HgTe in P63/mmc was studied in PBEsol, where its average DOS within approximately ±0.2 eV of the Fermi level equals 0.539 states/eV per atom. orthorhombic Gd2B3C2 in Cmmm (+0.75% axial strain in the [001] direction) was studied in HSE06, where its calculated band gap equals 0.00 eV. monoclinic Pb4S3Te in C2/m was studied in MS-PBEl, where its calculated E_g^dir equals 0.676 eV. Within SevenNet-0 (machine-learned potential), trigonal CuLi2IrH6 in P-3m1 (remark: without LO-TO splitting) is found to have a highest Γ-point phonon frequency of 2045 1/cm. Within PBEsol, CoAg in R-3m (at 4 GPa) is found to have a ΔV/V of -2.394 %. Within r2SCAN, rhombohedral HgInAsS in R3m is found to have a calculated band gap of 0.00 eV. monoclinic Cs2Cu2Cd2Se3S in Cm (+0.75% axial strain in the [100] direction) was studied in SevenNet-l3i5 (machine-learned potential), where its energy difference ΔE with respect to the unstrained lattice equals 0.106 meV atom⁻¹ and its uniaxial stress (tension positive) equals 0.146 GPa. tetragonal Ag4SnTe4 in I-42m was studied in PET-OMat-S (machine-learned potential), where its G_Hill equals 6.80 GPa, its Hill-averaged Young's modulus equals 19.07 GPa, its elastic modulus C11 equals 35.44 GPa, its elastic modulus C12 equals 25.17 GPa, its elastic modulus C13 equals 32.96 GPa and its elastic modulus C33 equals 54.62 GPa. Within HSE06+D3(BJ), trigonal HfTi2Te6 in P-31m ((0001) biaxial strain, ε = +1.2%) (remark: doubtful: the average over energy may be far from the value at the Fermi level itself, and can even change the other way) is found to have an average DOS within approximately ±0.2 eV of the Fermi level of 0.227 states/eV per atom. trigonal VPt2SSe5 in P3m1 was studied in BEEF-vdW (remark: doubtful: it relaxed to a cell whose proportions differ from the given one's by over 8%), where its average DOS within approximately ±0.2 eV of the Fermi level equals 0.338 states/eV per atom, its DOS spin polarization near E_F equals 67.78 % and its largest local magnetic moment (spin contribution) equals 1.458 Bohr magnetons. Within r2SCAN+SOC, trigonal BaLuP2O8 in P-3m1 (at p = 4 GPa) is found to have a volume per atom of 14.8 Å³ per atom. tetragonal MgInSnAs in P4mm was studied in SevenNet-l3i5 (machine-learned potential), where its volume per atom equals 26.3 Å³ per atom. Within TM, tetragonal Ta2Ru4NiRh in P4/mmm (remark: doubtful: it includes the strain energy of another functional's geometry) is found to have a ΔH_f of -0.30 eV per atom. orthorhombic InAl7N2Sb6 in Pmm2 was studied in LDA, where its average DOS within approximately ±0.4 eV of the Fermi level equals 0.281 states/eV per atom. Within rMS-RPBEl, trigonal Ti3PdPt2Si3 in P3m1 (remark: doubtful: it includes the strain energy of another functional's geometry) is found to have a ΔH_f of -0.43 eV per atom. Within r2SCAN, In5GaSb6 in P3m1 (at 2 GPa) is found to have a length of lattice vector a of 4.512 angstrom, a lattice constant c of 22.36 angstrom, a density ρ of 5.791 g/cm^3, an average nearest-neighbor distance of 2.756 angstrom, a shortest bond length from Ga to its first coordination sphere of 2.649 angstrom and a distance from Ga to its farthest first-shell neighbor of 2.717 angstrom. Be2Cd2Se3Te in C2 was studied in PET-MAD-S 1.6+D3(BJ) (machine-learned potential), where its lowest ω_opt(Γ) (< 0 if imaginary) equals 57.07 1/cm. 1T-HfTe2 in P-3m1 ((0001) biaxial strain, ε = -1.2%) was studied in r2SCAN+D3(BJ), where its calculated band gap equals 0.00 eV. orthorhombic CO2 in Pbcn ((100) biaxial strain, ε = -2.25%) was studied in r2SCAN+D3(BJ), where its hole effective mass m_h* harmonically averaged over directions equals 2.917 m_0, its energy difference ΔE with respect to the unstrained lattice equals 0.956 meV atom⁻¹ and its average in-plane normal stress (+ tensile, − compressive) equals -0.508 GPa. trigonal Ti3Si5C8 in P3m1 was studied in MACE-MPA-0 (machine-learned potential), where its bulk modulus B equals 178 GPa. Within HSE06+BSE, rhombohedral Sr2BiSbO6 in R-3 (same cell size and shape as Ca2BiSbO6) is found to have a median optical transition energy of 7.156 eV. monoclinic La4PdPS2 in P2/m was studied in r2SCAN+D3(BJ) (remark: doubtful: it includes the strain energy of another functional's geometry), where its ΔH_f equals -1.87 eV per atom. orthorhombic Sb4SeTe5 in Imm2 (at p = 4.5 GPa) was studied in r2SCAN, where its average DOS within approximately ±0.2 eV of the Fermi level equals 0.593 states/eV per atom. Within TM, Sc6Ru3Rh2 in Immm is found to have an average DOS within approximately ±0.4 eV of the Fermi level of 0.573 states/eV per atom.